DFT results

We ran r²SCAN on HSE06 geometries on a pair made of an oxygen vacancy and a lanthanum atom occupying a zirconium lattice site in monoclinic zirconia (charge -2, spin 1/2, on the O site with 3 Zr at a mean 2.09 Å, about C1 symmetry, nucleus: Zr with 7 O at 2.11 to 2.26 Å, 3.27 Å from the atom with the most spin) (remark: not checked against measurements) and found that its quadrupole coupling eQVzz/h of ⁹¹Zr is -16.2 MHz.